Calculated properties

Within r2SCAN+U+rVV10, MnMoO$_{4}$·H$_{2}$O (P-1, No. 2) is found to have a lesser of the donor's d share of the valence edge and the acceptor's d share of the conduction edge of 55 %.

KMnVO$_{4}$ (R-3, No. 148) was studied in r2SCAN+U, where its lesser of the donor's d share of the valence edge and the acceptor's d share of the conduction edge equals 51 %.